Simulation summary

Mo on Zn's site in wurtzite ZnO (P63mc) (charge +3, spin 1/2, about Cs symmetry, nucleus: Zn with 4 O at 1.95 to 2.09 Å, 3.46 Å from the atom with the most spin, mean of 2 alike) was studied in PBEsol on HSE06 geometries (remark: the isotropic part lacks core polarization), where its isotropic hyperfine coupling constant of ⁶⁷Zn equals 16.1 MHz and its ⁶⁷Zn anisotropic hyperfine constant b (A∥ = a + 2b) equals 0.78 MHz.